Simulation summary

formula; space group; method; remark; energy of mixing ΔE_mix (reference states: NiSi2 and CoSi2, both in space group Fm-3m) [meV/atom]
CoNiSi4; P4/mmm; PBEsol; doubtful: it includes the strain energy of another functional's geometry; -41.01